r2SCAN+U shifted to the HSE06 gap run on Y3CrO6 in No. 148 finished: RI at 589 nm (polarization ⊥ c) = 1.96, index of refraction along c at a wavelength of 589 nm = 1.94
r2SCAN+U shifted to the HSE06 gap run on NiMnTi2O6 in No. 146 finished: RI at 589 nm (polarization ⊥ c) = 2.40, index of refraction along c at a wavelength of 589 nm = 2.27
r2SCAN+U+rVV10 shifted to the HSE06 gap run on Rb2VI4Br2 in No. 12 finished: refractive index at 589 nm in a direction 36° from the a axis = 1.29, RI at 589 nm (45° from the c axis) = 1.92, RI at 589 nm (along b) = 2.06
r2SCAN+rVV10 shifted to the HSE06 gap run on Pd3V2S8 in P-3m1 finished: RI at 589 nm (polarization ⊥ c) = 3.36, index of refraction along c at a wavelength of 589 nm = 4.46
r2SCAN shifted to the HSE06 gap run on Na3Ca2TaO6 in No. 70 finished: refractive index n along [100] at λ = 589 nm = 1.83, RI at 589 nm (along b) = 1.85, index of refraction along c at a wavelength of 589 nm = 1.85
r2SCAN shifted to the HSE06 gap run on Li2PbGeO4 in No. 31 finished: refractive index n along [100] at λ = 589 nm = 2.05, RI at 589 nm (along b) = 2.04, index of refraction along c at a wavelength of 589 nm = 2.03
r2SCAN+rVV10 shifted to the HSE06 gap run on RbAs2Cl8 in No. 12 finished: refractive index at 589 nm in a direction 47° from the a axis = 0.04, RI at 589 nm (36° from the c axis) = 1.80, RI at 589 nm (along b) = 1.88
r2SCAN+rVV10 shifted to the HSE06 gap run on Cs4KCuSb2 in No. 166 finished: RI at 589 nm (polarization ⊥ c) = 3.24, index of refraction along c at a wavelength of 589 nm = 5.08
r2SCAN shifted to the HSE06 gap run on Nd2ScRhO6 in No. 14 finished: index of refraction at 589 nm almost perpendicular to the ab-plane = 2.21, refractive index at 589 nm in a direction 3° from the a axis = 2.23, RI at 589 nm (along b) = 2.26
r2SCAN+U+rVV10 shifted to the HSE06 gap run on K2VCl6 in No. 71 finished: refractive index n along [100] at λ = 589 nm = 2.09, RI at 589 nm (along b) = 2.05, index of refraction along c at a wavelength of 589 nm = 2.00
r2SCAN shifted to the HSE06 gap run on AcBiPa2O8 in Pmmm finished: refractive index n along [100] at λ = 589 nm = 2.38, RI at 589 nm (along b) = 2.41, index of refraction along c at a wavelength of 589 nm = 2.37
r2SCAN+rVV10 shifted to the HSE06 gap run on BiInSe3 in No. 160 finished: RI at 589 nm (polarization ⊥ c) = 4.85, index of refraction along c at a wavelength of 589 nm = 5.01
r2SCAN+rVV10 shifted to the HSE06 gap run on AlAsS4 in No. 16 finished: refractive index n along [100] at λ = 589 nm = 2.30, RI at 589 nm (along b) = 2.28, index of refraction along c at a wavelength of 589 nm = 2.18
r2SCAN shifted to the HSE06 gap run on ordered Zr0.5Ti0.5NiSn in No. 6 finished: RI at 589 nm (38° from the c axis) = 4.51, refractive index at 589 nm in a direction 18° from the a axis = 4.67, RI at 589 nm (along b) = 4.71
r2SCAN+U shifted to the HSE06 gap run on FeVO4 (iron(III) vanadate) in No. 30 finished: refractive index n along [100] at λ = 589 nm = 2.94, RI at 589 nm (along b) = 2.97, index of refraction along c at a wavelength of 589 nm = 2.59
r2SCAN+rVV10 shifted to the HSE06 gap run on C14H13NOS in No. 4 finished: RI at 589 nm (19° from the c axis) = 1.80, RI at 589 nm (along b) = 1.89, refractive index at 589 nm in a direction 18° from the a axis = 1.96
r2SCAN shifted to the HSE06 gap run on RaCuSF in P4/nmm finished: RI at 589 nm (polarization ⊥ c) = 2.40, index of refraction along c at a wavelength of 589 nm = 2.21
r2SCAN+rVV10 shifted to the HSE06 gap run on LiHF in No. 69 finished: refractive index n along [100] at λ = 589 nm = 1.39, RI at 589 nm (along b) = 1.34, index of refraction along c at a wavelength of 589 nm = 1.36
r2SCAN shifted to the HSE06 gap run on SrP6N12H4 in No. 42 finished: refractive index n along [100] at λ = 589 nm = 1.91, RI at 589 nm (along b) = 1.89, index of refraction along c at a wavelength of 589 nm = 1.92
r2SCAN+rVV10 shifted to the HSE06 gap run on C6H14O in No. 12 finished: RI at 589 nm (along b) = 1.54, RI at 589 nm (35° from the c axis) = 1.55, refractive index at 589 nm in a direction 24° from the a axis = 1.57
r2SCAN+U shifted to the HSE06 gap run on BaMn2Ti2O7 in No. 44 finished: refractive index n along [100] at λ = 589 nm = 2.16, RI at 589 nm (along b) = 2.10, index of refraction along c at a wavelength of 589 nm = 2.11
r2SCAN shifted to the HSE06 gap run on KLuZnS3 in No. 63 finished: refractive index n along [100] at λ = 589 nm = 2.29, RI at 589 nm (along b) = 2.17, index of refraction along c at a wavelength of 589 nm = 2.29
r2SCAN shifted to the HSE06 gap+SOC run on LuTeI in P3m1 finished: RI at 589 nm (polarization ⊥ c) = 2.78, index of refraction along c at a wavelength of 589 nm = 2.50
r2SCAN shifted to the HSE06 gap+SOC run on LuOI (lutetium oxyiodide) in No. 129 finished: RI at 589 nm (polarization ⊥ c) = 2.29, index of refraction along c at a wavelength of 589 nm = 2.13